We ran r2SCAN on TiPt9In2 (P4/mmm) and found that its bare conduction-electron plasma energy E_p is 3.48 eV, its lowest unscreened intraband plasma energy over electric-field directions is 3.11 eV, its lowest plasmon excitation energy is 23.81 eV, its solar absorptance of an opaque sample is 38 %, its T_vis of a 10 nm film is 10 % and its spectral width of the hyperbolic regime is 0.00 eV.

When TlTbW2O8 (C2/c) is calculated with r2SCAN shifted to the HSE06 gap, the long-wavelength refractive index is 2.23, the electronic dielectric constant is 4.97, the index of refraction at 589 nm is 2.30, the long-wavelength Δn is 0.067, the birefringence at 589 nm is 0.072 and the ν_d is 24.